- reaction SiHF2Br(g) + e⁻ → SiF2Br(g) + H⁻(g): B2GP-PLYP-D3(BJ)//ωB97X-D3(BJ) (remark: not checked against measurements) minimum energy thermochemically required for the reaction at 0 K 3.46 eV
- electron-impact fragmentation of TiI2 gas into the cation TiI⁺ and the atomic anion I⁻: B2GP-PLYP-D3(BJ)//ωB97X-D3(BJ) (remark: not checked against measurements) minimum energy thermochemically required for the reaction at 0 K 7.55 eV
- gas-phase DEA channel CF3CH=CHCF3 + e⁻ → CF3CHCHCF2⁻ + F, parent molecule: (E)-1,1,1,4,4,4-hexafluoro-2-butene: CCSD(T)//ωB97X-D3(BJ) (remark: not checked against measurements) minimum energy thermochemically required for the reaction at 0 K 3.33 eV
- gas-phase dissociative electron attachment e⁻ + SiCl2(NEt2) → SiCl2 + NEt2⁻: PBE0-D3(BJ)//ωB97X-D3(BJ) (remark: not checked against measurements) minimum energy thermochemically required for the reaction at 0 K 1.72 eV
- gas-phase electron-impact dissociative ionization SnHF2 + e⁻ → F⁺ + SnHF + 2e⁻: PBE0-D3(BJ)//ωB97X-D3(BJ) (remark: not checked against measurements) minimum energy thermochemically required for the reaction at 0 K 20.90 eV
- the gas-phase dissociative ionization e⁻ + TaF4(NHtBu) → TaF3(NHtBu)⁺ + F + 2 e⁻: B2GP-PLYP-D3(BJ)//ωB97X-D3(BJ) (remark: not checked against measurements) minimum energy thermochemically required for the reaction at 0 K 12.37 eV
- SiH3⁻ + BCl2 fragmentation channel in DEA to gaseous B(SiH3)Cl2: r2SCAN-D4//ωB97X-D3(BJ) (remark: not checked against measurements) minimum energy thermochemically required for the reaction at 0 K 2.08 eV
- electron-impact fragmentation of RuF(OH) gas into the cation Ru(OH)⁺ and the atomic anion F⁻: ωB97M-V//ωB97X-D3(BJ) (remark: not checked against measurements) minimum energy thermochemically required for the reaction at 0 K 9.38 eV